When langbeinite-type Rb2Mg2Cr3O12 is calculated with r2SCAN+rVV10, the net magnetic moment is 0.00 μB per atom.
We ran r2SCAN on BaPbAlNbO6 [#216] and found that its net magnetic moment is 0.00 μB per atom.
When Cs2ClF3 [#107] is calculated with r2SCAN, the net magnetic moment is 0.00 μB per atom.
We ran PBE on NaCaCd2 [Fm-3m] and found that its net magnetic moment is 0.00 μB per atom.